crystal & case & theory & remark & result \\
\hline
F on O's site in a stack of orthorhombic Hf0.5Zr0.5O2 between TiN(111) electrodes with 5.6 more O per nm² & 1.3 Å from the electrode's outer plane at interface 2, at a site bonded to 3 Ti + 1 Zr, 6.3×10¹³ per cm² & LAK & one site in one model; not checked against measurements & E$_{f}$ at the electrode's E$_{F}$ (F$_{2}$ and O$_{2}$ molecule references) 0.99 eV \\
Cl on O's site in a stack of monoclinic HfO2(010) between Pt(111) electrodes & 2.1 Å from the electrode's outer plane at interface 1, at a site bonded to 2 Hf + 1 Pt, 9.4×10¹³ per cm² & r²SCAN & one site in one model; not checked against measurements & E$_{f}$ at the electrode's E$_{F}$ (Cl$_{2}$ and O$_{2}$ molecule references) 1.50 eV \\
O on N's site in a stack of monoclinic HfO2(010) between TiN(001) electrodes with 7.5 more O per nm² & in the electrode's outer plane at interface 1, at a site bonded to 5 Ti, 9.4×10¹³ per cm² & GGA-PBEsol & one site in one model; not checked against measurements & E$_{f}$ at the electrode's E$_{F}$ (O$_{2}$ and N$_{2}$ molecule references) -2.89 eV \\
substitutional Al on the Ti site in the TiN(001)/m-ZrO$_{2}$(010)/TiN(001) metal–insulator–metal stack & in the interfacial atomic layer of the electrode at interface 1, 5 N and 1 O nearest neighbours, areal density 9.2×10¹³ cm⁻² & HSE & one site in one model; a hybrid's energy for a metal is a doubtful reference; not checked against measurements & E^f with the electron chemical potential at the electrode Fermi level, referred to elemental fcc Al and hcp Ti 1.51 eV \\